Computed values

## ZnInGaO4 (space group R3m), P on O's site, on the 3a site with 3 Ga neighbours at a mean 1.91 Å
HSE06 results
shortest P–Ga separation, defect charge -1: 2.17 angstrom
displacement of P from the lattice site in charge state -1: 0.40 angstrom

## CuAu-ordered Ga0.5Al0.5As (space group P-4m2), P_{i}, atomically ordered alloy
r2SCAN results
shortest P–Ga separation, defect charge +1: 2.24 angstrom
shortest P–As separation, defect charge 0: 2.30 angstrom
shortest P–Ga separation, defect charge -1: 2.26 angstrom